First-principles data

compound	system	theory	remark	result
diffusion of subsurface N toward the Ru(10-11) surface	the most weakly bound atom of an adsorbed layer of 4.5 N atoms/nm² (3 per cell), with the others left on the surface, from its most stable site up to 2.15 Å deep to that on the surface	r2SCAN+rVV10 on rescaled rev-vdW-DF2 geometries	not checked against measurements	overall activation barrier Ea (not ZPE-corrected) 0.00 eV
a-SiO2 with 4.1 OH/nm²	etch step (*O)2SiF2 + HF(g) + NH3(g) → (*O)SiF3 + *OH + NH3(g) (HF breaking the Si-O back bond, with NH3 as the proton's relay; once the site has reacted with 1 HF), at a site where one Si atom starts bonded to F at 1.57, F at 1.57, O at 1.61, O at 1.61 Å, 1.45 nm² cell	RPBE//r2SCAN+rVV10	r2SCAN+rVV10 missed its lab check on barriers; a better way to the gas may need less; one patch of a glass that a learned potential made; one site of one small amorphous model; the surface is metastable, as it has a lower form	overall barrier height with desorption, max(Ej − Ei) for state j after state i 0.92 eV
hydroxylated monoclinic HfO2(-111), with 2.3 terminal OH, 2.3 bridging OH and 2.3 H2O per nm²	reaction O-H* + Hf(NEtMe)4 → O-Hf(NEtMe)3* + HNEtMe (first ligand exchange), 1.31 nm² cell	rev-vdW-DF2//r2SCAN+rVV10	r2SCAN+rVV10 missed its lab check on barriers; other bonds change too; the path ends above the lowest product, and the step's own rise may be far lower	overall kinetic barrier (largest E_later − E_earlier over all pairs of states, counting desorption) 0.81 eV